Formula; Space group; Method; Remark; Product ρλ of resistivity and mean free path (constant mean free path, along a) [×10⁻¹⁶ Ω m²]; Product ρλ of resistivity and mean free path (constant mean free path, along c) [×10⁻¹⁶ Ω m²]; Product ρλ of resistivity and mean free path (constant mean free path, averaged over directions) [×10⁻¹⁶ Ω m²]
YCo2B2; I4/mmm; r²SCAN; not checked against measurements; 18.2; 10.1; 14.4